Calculated properties

B2GP-PLYP-D3(BJ)//ωB97X-D3(BJ) run on gas-phase electron-impact dissociative ionization e + AlCl3(OH2) → AlCl2(OH2)⁺ + Cl + 2e (remark: not checked against measurements) finished: thermodynamic energy threshold E_thr at 0 K = 11.46 eV
CCSD(T)//ωB97X-D3(BJ) run on electron-impact dissociative attachment of RhOF2 gas forming RhF2 and O⁻ (remark: not checked against measurements; some of this molecule's thresholds have a large triples correction) finished: thermodynamic energy threshold E_thr at 0 K = 1.88 eV
r2SCAN-D4//ωB97X-D3(BJ) run on gas-phase dissociative electron attachment e⁻ + SeCl(NEtMe) → Se(NEtMe)⁻ + Cl (remark: not checked against measurements) finished: thermodynamic energy threshold E_thr at 0 K = 1.21 eV
PBE0-D3(BJ)//ωB97X-D3(BJ) run on dissociative electron ionisation of an isolated Mo(C4H6)(CO) molecule into Mo(C4H6)⁺, neutral CO and 2 outgoing electrons, ligand: butadiene (remark: not checked against measurements) finished: thermodynamic energy threshold E_thr at 0 K = 7.93 eV
r2SCAN-D4//ωB97X-D3(BJ) run on the gas-phase dissociative ionization e⁻ + CH2FCHF2 → CHF2⁺ + CH2F + 2 e⁻, parent molecule: 1,1,2-trifluoroethane finished: thermodynamic energy threshold E_thr at 0 K = 12.45 eV
CCSD(T)//ωB97X-D3(BJ) run on dissociative attachment of a free electron to HfI2 (gas phase, products HfI⁻ and I) (remark: not checked against measurements; includes a large, rough spin-orbit shift) finished: thermodynamic energy threshold E_thr at 0 K = 2.87 eV
r2SCAN-D4//ωB97X-D3(BJ) run on gas-phase electron-impact dissociative ionization InH2(NH3) + e⁻ → NH3⁺ + InH2 + 2e⁻ (remark: not checked against measurements) finished: thermodynamic energy threshold E_thr at 0 K = 10.56 eV
r2SCAN-D4//ωB97X-D3(BJ) run on gas-phase dissociative electron attachment e⁻ + SiH3(NEtMe) → SiH2(NEtMe) + H⁻ (remark: not checked against measurements) finished: thermodynamic energy threshold E_thr at 0 K = 2.88 eV
B2GP-PLYP-D3(BJ)//ωB97X-D3(BJ) run on Sn⁺ + OH⁻ ion-pair channel in electron collisions with gas-phase Sn(OH) (remark: not checked against measurements) finished: thermodynamic energy threshold E_thr at 0 K = 9.05 eV
r2SCAN-D4//ωB97X-D3(BJ) run on gas-phase dissociative ionization e⁻ + WO2Et2 → WO2Et + C2H5⁺ + 2 e⁻ (remark: not checked against measurements) finished: thermodynamic energy threshold E_thr at 0 K = 11.32 eV
ωB97M-V//ωB97X-D3(BJ) run on fragmentation of a free LaO molecule into atomic lanthanum and the O⁻ anion upon electron capture (remark: not checked against measurements; includes a large, rough spin-orbit shift; an atom's spin-orbit lowering may be too small) finished: thermodynamic energy threshold E_thr at 0 K = 6.25 eV
CCSD(T)//ωB97X-D3(BJ) run on gas-phase dissociative electron attachment e⁻ + InMe(OMe) → In(OMe)⁻ + CH3 (remark: not checked against measurements) finished: thermodynamic energy threshold E_thr at 0 K = 0.45 eV